First-principles data

crystal, symmetry, case, theory, result
NaBaCdSb, "F-43m, No. 216", -, r2SCAN, calculated minimum direct energy gap 0.862 eV
sulfur(VI) oxide, "P-421c, No. 114", under 2 GPa, N12, electron band mass 0.87 m_e
Hf3Pt2NiSi3, "Imm2, No. 44", -, SCAN, hole effective mass (harmonic mean over directions) 0.787 m_e
GaVO4, P1, -, PET-MAD-S 1.6+D3(BJ) (machine-learned potential), "polycrystalline shear modulus in the Voigt-Reuss-Hill approximation 46.52 GPa; isotropic Young's modulus in the Voigt–Reuss–Hill (VRH) scheme 112.8 GPa; Poisson's ratio (Hill) 0.212; aggregate compressional wave velocity V_P 5.375 km s⁻¹; speed of sound (shear waves, polycrystal) 3.248 km s⁻¹; Debye temperature from elastic wave velocities 472.4 K"